Simulation summary

We ran r²SCAN on the (001) surface of Pt2Au2Cu3 in P-1 (12.3 Å film) and found that its surface energy per unit area is 1.59 J/m2.
We ran r²SCAN on a (100) slab of SrSnS₂ in Pmn2₁, No. 31 (d_slab = 8.3 Å) (remark: doubtful: it includes the strain energy of another functional's geometry) and found that its surface energy per unit area is 0.38 J/m2.
When the (100) surface of HfZrCN in I-4m2 (9.2 Å film) is calculated with r²SCAN, the surface energy per unit area is 1.61 J/m2.
When a (001) slab of Ta₆W₅Ru in Immm, No. 71 (d_slab = 20.3 Å) is calculated with MACE-MPA-0 (machine-learned potential), the surface energy per unit area is 2.99 J/m2.
When a (101) slab of VIr₂ in I4₁/amd, No. 141 (d_slab = 3.7 Å) is calculated with PBEsol, the surface energy per unit area is 3.25 J/m2.
When a (100) slab of MgAc₂O₄ in I4/mmm, No. 139 (d_slab = 3.9 Å) is calculated with SOGGA (remark: doubtful: it includes the strain energy of another functional's geometry), the surface energy per unit area is 0.90 J/m2.
When a (110) slab of Ti₅Ru₄Cu in P4/m, No. 83 (d_slab = 14.4 Å) is calculated with PBEsol (remark: doubtful: the cells may differ in a second way, such as a distortion that only some of them made, so their differences needn't come from the stated change), the surface energy per unit area is 2.99 J/m2.
We ran HSE06 on a (001) slab of Pt₅Ni₇ in C2/m, No. 12 (d_slab = 11.0 Å) (remark: doubtful: it includes the strain energy of another functional's geometry) and found that its surface energy per unit area is 2.06 J/m2.